First-principles data

CaMgAu2Si (I-4m2) by GGA-PBEsol → (ρλ)_c 12.20 10⁻¹⁶ Ω m²